First-principles data

Task: estimate the HSE result for CaSbO$_3$ (C2/m).
Answer: formation energy -2.04 eV/atom

Task: estimate the r²SCAN result for Mg$_2$SiSe$_4$ (Fd$\bar{3}$m).
Answer: bulk modulus 67 GPa

Q: What does r²SCAN give for ScPb2TaO6 (P4/mmm)?
A: The density is 9.065 g/cm³, the mean distance to the nearest neighbour is 2.145 Å, the lattice constant a is 4.056 Å, the lattice constant c is 8.197 Å and the mean distance from the Ta site to its 6 nearest neighbours is 2.006 Å.

Q: What does LDA give for TlCoCl3 (P63/mmc) (spins up-down-up-down)?
A: The largest spin moment on one atom is 2.153 μB and the energy relative to the parallel start is 91.45 meV per Co atom.